bare Mo(110), reaction InMe3 → InMe2* + Me* (InMe3 = trimethylindium) at a full inhibitor layer of butanethiol (bound by BuSH → C4H9S* + ½ H2; 5.9 per nm²), 1.54 nm² cell | r²SCAN+rVV10 (remark: not checked against measurements; a higher saddle may lie on the way; from a constrained structure, not a true saddle; the inhibitors move aside, over an unknown barrier) | ETS − E(separated reactants): 1.56 eV | reaction barrier from the adsorbed state: 2.02 eV
SiGe:In (F-43m, [In] = 1.5×10²¹ cm⁻³, 6.25% of the Ge sublattice), chemically ordered alloy, periodic neutral impurities, r2SCAN lattice of the undoped host, spin-orbit coupling neglected | TASK on r²SCAN geometries (remark: the same calculation in HSE06 missed its lab check) | calculated energy gap change of the dopant-free host with an equal number of holes in a homogeneous neutralizing background: 0.035 eV | Drude effective mass of the pure host with as many valence-band holes on a homogeneous negative background: 0.322 m0 | unscreened Drude plasma frequency of the pure host with equivalent jellium-compensated hole doping: 2.50 eV
β-gallium sesquioxide (space group C2/m), point defect Sc_{Ga}, oct. Ga site, uncharged, defect conc. 1E20/cm³ | HSE06 (partly with r²SCAN force constants) + T-matrix and Boltzmann transport (remark: the same calculation in r2SCAN missed its lab check) | average defect scattering rate of 1.5 THz phonons from mass contrast alone: 0.051 ns⁻¹ | average defect scattering rate of 2 THz phonons from mass contrast alone: 0.18 ns⁻¹ | average defect scattering rate of 3 THz phonons from mass contrast alone: 0.91 ns⁻¹ | average defect scattering rate of 4 THz phonons from mass contrast alone: 6.5 ns⁻¹ | average defect scattering rate of 6 THz phonons from mass contrast alone: 17 ns⁻¹
the reaction Ti(N(CH3)2)3(Cp)* → Ti(N(CH3)2)3* + (Cp)* on Si-terminated TiSi(210) (axes b < c < a) | RPBE//rev-vdW-DF2 (remark: the reactant is unbound in this method, so this means little) | reaction barrier measured from the adsorbed reactant: 1.24 eV
aqueous cleavage of the Si-Cl bond of Si(SiH3)3-Cl (a cluster model of silicon after a halogen's etch) by HO2⁻ (keeping its O-O bond), associative pathway, 3 additional explicit waters, etchant concentration 1 mol/L | ωB97M-V/C-PCM//B3LYP-D4 (remark: this method missed its lab check) | ΔGRC relative to isolated reactants (T = 25 °C): 33.8 kJ mol⁻¹ | relative Gibbs energy of the intermediate adduct (25 °C, separated reactants taken as zero): -1.7 kJ mol⁻¹ | free energy of the second transition state (Si–Cl bond breaking and hydrogen transfer) with respect to the isolated reactants at 25 °C: 10.7 kJ mol⁻¹ | G(product complex) − G(separated reactants) at 25 °C: -69.3 kJ mol⁻¹
gas-phase dissociation Si(NH2)(NMe2)3 → Si(NH2)(NMe2)2 + NMe2 | ωB97M-V//ωB97X-D3(BJ) (remark: not checked against measurements) | ΔE_diss(0 K): 4.31 eV
amorphous 1:4:1 indium-gallium-zinc oxide, Ga atom (bonded to 5 O; 3.90 Å from the defect) at an O vacancy (charge 0; the missing O was bonded to 1 In and 2 Ga; nearest metals Ga at 1.3 Å, Ga at 1.7 Å, In at 2.5 Å, Ga at 3.1 Å and Ga at 3.4 Å) | DFT (r2SCAN) (remark: not checked against measurements; a learned potential made the glass; with the core hole its sign may differ) | Ga 1s binding energy shift in the initial-state approximation, relative to the Ga mean in the pristine film: -0.02 eV | initial-state Ga 1s core-level shift (CLS) from the same atom's binding energy in the pristine structure: 0.13 eV
PdLi2 (space group P6/mmm), relaxed using the r2SCAN functional | r²SCAN + Boltzmann transport with a constant mean free path (remark: this method missed its lab check; the lattice has imaginary phonons at 295 K in one or more functionals; so anisotropic that a polycrystal's value can lie far from the mean) | 1/(e·abs(mean RH)) at 295 K: 2.82 ×10²² cm⁻³ | Hall mobility at 295 K normalized to a 1 nm mean free path: 1.74 cm²/Vs
the aqueous cleavage of the B-O bond of [B(OH)3-OSiH3]⁻ (a cluster model of borosilicate glass) by OH⁻, 3 further explicit waters, etchant at 1 mol/L, dissociative path | DLPNO-CCSD(T)/CBS//B3LYP-D4 plus ωB97M-V/SMD solvation (remark: this method missed its lab check; continuum solvation is poor at so high a charge) | largest free energy barrier at 25 °C measured from the reactants or any preceding minimum: 62.8 kJ mol⁻¹ | log10 k (Eyring, per bond, k in s⁻¹, 25 °C, 1 M etchant): 1.8
Al5Mo (space group P6_322) | rev-vdW-DF2 | d_min(Al-Al): 2.746 Å | shortest Al-Mo interatomic distance: 2.746 Å
potassium–tin neutral-atom pair in isolation, lowest-lying state found, measured from the free-atom dissociation limit | scalar-relativistic r²SCAN (remark: not checked against measurements) | pair potential V(r) at r = 2 Å: 4.229 eV | pair potential V(r) at r = 2.2 Å: 1.849 eV | pair potential V(r) at r = 2.4 Å: 0.229 eV | pair potential V(r) at r = 2.6 Å: -0.719 eV | pair potential V(r) at r = 2.8 Å: -1.236 eV
gaseous Si2F6, name: hexafluorodisilane | binary-encounter-Bethe (BEB) theory on Hartree-Fock orbitals with an ωB97M-V threshold (remark: not checked against measurements) | electron energy at the ionization cross section maximum: 120 eV
H2 adsorbed on the Ni/Si-terminated NiSi(111) surface | RPBE//rev-vdW-DF2 (remark: the same calculation in rev-vdW-DF2 missed its lab check) | adsorption energy (negative values indicate binding): 0.02 eV
bixbyite diindium trioxide, H_{i}–O_{i} pair, charge 0, spin 1/2, about C1 symmetry, nucleus: In with 7 O at 2.16 to 2.39 Å and 1 H at 2.43 Å, 2.18 Å from the atom with the most spin | r²SCAN on HSE06 geometries (remark: this charge is never the stable one) | e²Qq/h of ¹¹⁵In: 95.5 MHz | N↑ − N↓ in the atom's Voronoi cell: -0.002 electrons
Al-substituted rutile TiO2 with interstitial hydrogen (8-f.u. supercell, 1 Al_Ti, 1 H_i), most energetically favorable configuration examined, (110) film epitaxially constrained to the IrO2 lattice, symmetry P1 | DFT (PBEsol) (remark: not checked against measurements) | calculated energy gap: 2.28 eV
thermal ALD, film: CoSi, starting surface: CoSi(100), mixed Co/Si termination, pulse sequence: Co2(CO)8, SiH2I2, doses: 10 Pa for 2 s then 100 Pa for 10 s, with 5 s purges | a mean-field microkinetic model on rev-vdW-DF2 (worse than guessing on published processes) (remark: this model missed its lab check; growth from the precursor alone may be false; the model has no sink for the precursor's carbon, so any that stays limits growth; some by-products' volatility is assumed; by-products leave only because the model's crowding weakens their binding; unlimited, CVD-like growth from an endless supply of gas, off the film's composition, with solid C favoured) | net GPC (Co, 200 °C): 7.5 atoms/nm² | net GPC (Si, 200 °C): 15 atoms/nm² | net GPC (Co, 300 °C): 4300 atoms/nm² | net GPC (Si, 300 °C): 8600 atoms/nm² | net GPC (Co, 400 °C): 160000 atoms/nm² | net GPC (Si, 400 °C): 310000 atoms/nm²